Calculated properties

formula; system; method; remark; result
clean TiN(100); "reaction MoO2Cl2 → MoO2Cl* + Cl* at a full inhibitor layer of diethyl sulfide (bound by Et2S → C2H5S* + C2H5*; 2.2 per nm²), less one molecule per cell,, 1.78 nm² supercell, gas pressure 10 Pa"; transition-state theory on optB88-vdW//r2SCAN+rVV10; "not checked against measurements; from a constrained structure, not a true saddle; with estimated vibrations"; "Arrhenius activation energy of the surface reaction starting from the adsorbed state at 400 °C 1.24 eV; log10 of the surface reaction rate constant relative to the adsorbed state, k in s⁻¹, T = 400 °C 4.0; log10(k_−1/s⁻¹) for the reverse step at 400 °C 7.2; log10 of the forward rate per site in s⁻¹ at 400 °C, ignoring the reverse reaction 3.8"
amorphous HfO2 with 6.7 OH per nm²; "reaction O-H* + Hf(MeCp)2Me(OMe) → O-Hf(MeCp)2Me* + MeOH (Hf(MeCp)2Me(OMe) = methoxo(methyl)bis(methylcyclopentadienyl)hafnium) at a full inhibitor layer of aniline (bound by aniline + OH* → C6H6N* + H2O; 4.2 per nm²), less one molecule per cell,, 1.19 nm² cell, gas at 10 Pa"; transition-state theory on HSE06-D3(BJ)//r2SCAN+rVV10; "not checked against measurements; a surface atom is drawn up, over an unknown barrier; an unconfirmed saddle; one patch of a glass that a learned potential made; with estimated vibrations"; "Arrhenius activation energy of the surface reaction starting from the adsorbed state at 250 °C 2.29 eV; log10 of the surface reaction rate constant relative to the adsorbed state, k in s⁻¹, T = 250 °C -11.3; log10(k_−1/s⁻¹) for the reverse step at 250 °C 5.7; log10 of the reactive sticking probability at 250 °C -21.5"
OH-terminated amorphous TiO2 (4.1 OH nm⁻²); "reaction O-H* + Ti(NMe2)4 → O-Ti(NMe2)3* + HNMe2 (Ti(NMe2)4 = tetrakis(dimethylamido)titanium) at a full inhibitor layer of aniline (bound by aniline + OH* → C6H6N* + H2O; 2.7 per nm²), 1.46 nm² supercell, gas pressure 10 Pa"; transition-state theory on rev-vdW-DF2//r2SCAN+rVV10; "not checked against measurements; one patch of a glass that a learned potential made; the top may be a constrained point on the way into the layer; with estimated vibrations"; "Arrhenius activation energy of the surface reaction starting from the adsorbed state at 250 °C 0.63 eV; log10 of the surface reaction rate constant relative to the adsorbed state, k in s⁻¹, T = 250 °C 2.1; log10 of the reactive sticking probability at 250 °C -8.0"
clean Cu(111); "reaction SiH2I2 → SiHI2* + H* at a full inhibitor layer of aniline (bound by aniline → C6H6N* + ½ H2; 5.4 per nm²), less one molecule per cell,, 1.48 nm² supercell, gas pressure 10 Pa"; transition-state theory on rev-vdW-DF2//r2SCAN+rVV10; "not checked against measurements; from a constrained structure, not a true saddle; the top may be a constrained point on the way into the layer; with estimated vibrations"; "Arrhenius activation energy of the surface reaction starting from the adsorbed state at 400 °C 0.72 eV; log10 of the surface reaction rate constant relative to the adsorbed state, k in s⁻¹, T = 400 °C 6.8; log10(k_−1/s⁻¹) for the reverse step at 400 °C 7.1; log10 of the reactive sticking probability at 400 °C -8.5"
OH-terminated amorphous Al2O3 (7.2 OH nm⁻²); "reaction O-H* + MoCp2H2 → O-MoH2(C5H5)* + CpH (MoCp2H2 = bis(cyclopentadienyl)dihydridomolybdenum) at a full inhibitor layer of bis(dimethylamino)dimethylsilane (bound by SiMe2(NMe2)2 + H* → SiC4H12N* + C2H7N; 1.8 per nm²), 1.11 nm² supercell, gas pressure 10 Pa"; transition-state theory on ωB97M-V//r2SCAN+rVV10; "not checked against measurements; one patch of a glass that a learned potential made; the slab has a lower form; with estimated vibrations"; "Arrhenius activation energy of the surface reaction starting from the adsorbed state at 250 °C 2.67 eV; log10 of the surface reaction rate constant relative to the adsorbed state, k in s⁻¹, T = 250 °C -13.5; log10(k_−1/s⁻¹) for the reverse step at 250 °C 5.7; log10 of the reactive sticking probability at 250 °C -25.0"
amorphous Si3N4 with surface densities of 4.3 NH2 and 4.3 NH per nm²; "reaction [C4H11O3Si]* + Mo(CO)6 → [C4H11O3Si]Mo(CO)5* + CO at a full inhibitor layer of butyltrihydroxysilane (bound by Si(nBu)(OH)3 + NH2* → SiC4H11O3* + NH3; 3.4 per nm²), less one molecule per cell,, 1.16 nm² supercell, gas pressure 10 Pa"; transition-state theory on ωB97M-V//r2SCAN+rVV10; "not checked against measurements; an unconfirmed saddle; its edge-sharing tetrahedra may be unusually reactive; one patch of a glass that a learned potential made; the reference layer relaxed to a lower form; the slab has a lower form; with estimated vibrations"; "Arrhenius activation energy of the surface reaction starting from the adsorbed state at 250 °C 1.39 eV; log10 of the surface reaction rate constant relative to the adsorbed state, k in s⁻¹, T = 250 °C -1.7; log10(k_−1/s⁻¹) for the reverse step at 250 °C 6.0; log10 of the reactive sticking probability at 250 °C -10.7"
clean Ru(0001); "reaction [C5H6O2]H* + MoO2Cl2 → [C5H6O2]MoOCl2(OH)* at a full inhibitor layer of acetylacetone (enol) (bound by Hacac → C5H7O2* + ½ H2; 2.5 per nm²), 1.57 nm² supercell, gas pressure 10 Pa"; transition-state theory on r2SCAN+rVV10; "not checked against measurements; with estimated vibrations"; "Arrhenius activation energy of the surface reaction starting from the adsorbed state at 400 °C 0.01 eV; log10 A (s⁻¹), reaction from the adsorbed state, 400 °C 13.2; log10 of the surface reaction rate constant relative to the adsorbed state, k in s⁻¹, T = 400 °C 13.1; log10(k_−1/s⁻¹) for the reverse step at 400 °C 2.8; log10 of the forward rate per site in s⁻¹ at 400 °C, ignoring the reverse reaction 4.2"
bare Pt(111); "reaction Ru(dmbd)(CO)3 → C9H9O3Ru* + H* (by C-H scission; Ru(dmbd)(CO)3 = tricarbonyl(2,3-dimethylbutadiene)ruthenium), 1.07 nm² cell, gas at 10 Pa"; transition-state theory on r2SCAN+rVV10; "this method missed its lab check on sticking probabilities; its electronic state is in doubt; the adsorbed molecule has a nearly broken bond; with estimated vibrations"; "Arrhenius activation energy of the surface reaction starting from the adsorbed state at 250 °C 0.48 eV; log10 A (s⁻¹), reaction from the adsorbed state, 250 °C 12.9; log10 of the surface reaction rate constant relative to the adsorbed state, k in s⁻¹, T = 250 °C 8.3"